Task: estimate the DFT-PBEsol result for Cs4CdPb3Br12 in Im-3m.
Answer: m_e* 0.28 m₀

Q: What does PBE+U give for K3GdAs2S8 in C2/c?
A: The cell parameter a is 10.54 Å, the cell parameter along the b axis is 19.42 Å, the unit cell dimension c is 9.102 Å and the interaxial angle β in the conventional cell is 117.9 degrees.

Task: estimate the DFT-PBE result for NbZrO4 in P-4m2.
Answer: D(E) averaged from about 0.2 eV below to about 0.2 eV above E_F 0.643 states/eV per atom

Task: estimate the MACE-MPA-0 (machine-learned potential) result for PbSi4 in I-4m2.
Answer: enthalpy of formation 0.24 eV/atom

Task: estimate the MACE-MPA-0 (machine-learned potential) result for MgSnSi2O7 in C2.
Answer: volume per atom 11.6 Å³/atom

Q: What does MACE-MPA-0 (machine-learned potential) give for GaSbSe3 in Immm?
A: The enthalpy of formation is -0.17 eV/atom.

Q: What does DFT-PBE give for ordered InP0.5As0.5 in R3m?
A: The cell parameter a is 4.292 Å, the unit cell dimension c is 21.05 Å, the crystal density is 4.976 g/cm³ and the avg. NN distance r_NN is 2.607 Å.

Task: estimate the PET-OMat-S (machine-learned potential) result for luberoite (Pt5Se4) (under biaxial strain of -1.5% in the (001) plane).
Answer: ΔE vs. the undeformed cell 5.757 meV/atom and average of the two in-plane principal stresses (tension taken as positive) -3.344 GPa